Simulation summary

rhombohedral C2LaZr (R-3m) was studied in DFT (r2SCAN), where its mean atomic volume equals 16 Å³ per atom.
Within PET-MAD-S 1.6 (machine-learned potential), trigonal F6MgSn (P312) is found to have a mean atomic volume of 12 Å³ per atom.
trigonal Hf2N4Zr3 (P-3m1) (at 6 GPa) was studied in MACE-MPA-0 (machine-learned potential), where its mean atomic volume equals 13 Å³ per atom.
Within WC, cubic CrIn (Fd-3m) is found to have a mean atomic volume of 18 Å³ per atom.